First-principles data

DFT (r2SCAN) run on Hf3MoAl2 (P-3m1) finished: density = 10.27 g cm⁻³, average distance from each atom to its closest neighbor = 2.823 Å, unit-cell edge length a = 4.703 Å, unit cell dimension c = 5.786 Å, avg. NN distance at the Mo site (14 neighbors) = 3.044 Å